- clean (110) facet of Mo, reaction GaMe3 → C3H8Ga* + H* (by C-H scission; GaMe3 = trimethylgallium), simulation cell cross-section 1.12 nm²: rev-vdW-DF2//r2SCAN+rVV10 (remark: r2SCAN+rVV10 missed its lab check on barriers) ETS relative to the separated reactants -1.19 eV
- the reaction Mo(NH2)(CO)3* → Mo(NH)(CO)3* + H* on Mo/N-terminated β-Mo2N(001): rev-vdW-DF2 TS N···H distance (bond cleavage) 1.34 Å, rigid-slab imaginary frequency at the first-order saddle point, given as a positive number 1110 1/cm, Bader charge on the adsorbate in the transition state (net) -1.91 e, ZPVE correction to the forward barrier height -0.18 eV